CuAc2CsTeS3 (Cmcm, #63); DFT (r2SCAN); net moment: 0.00 μB/atom
Rb2N3Br (P4/mbm, #127); r²SCAN+rVV10; density: 3.50 g/cm³; energy above competing phases: -7 meV/atom; cohesive energy: 3.75 eV/atom
sodium cadmium selenide (Na2CdSe2) (P3m1, #156); r²SCAN, of the electrons alone, at long wavelengths; birefringence: 0.004; refractive index: 2.308
SbI (Pnma); vdW-DF-cx; energy of formation: -0.10 eV/atom
LiAl3 (P63/mmc); isotropic Eliashberg theory in r²SCAN; superconducting temperature by isotropic Eliashberg theory in r2SCAN: 1.3 K
Lu2OBrCl5 (Cm, #8); the Bethe-Salpeter equation (on r²SCAN's bands); binding energy of the lowest singlet exciton by the Bethe-Salpeter equation: 2.226 eV; height of the lowest singlet exciton above the lowest triplet: 862.1 meV
ordered BiBr0.5Cl0.5 (Cm, #8); optB86b-vdW; energy above competing phases: 32 meV/atom
lithium silver boride (Li2AgB2) (R-3m, #166); DFT (PBEsol); logarithmic mean energy of the phonons that couple: 38.0 meV; London penetration depth without defects: 40 nm; coherence length without defects: 1228 nm; spread of the superconducting gap over the Fermi surface: 230 %; product of λ and the phonons' mean square energy: 1645 meV²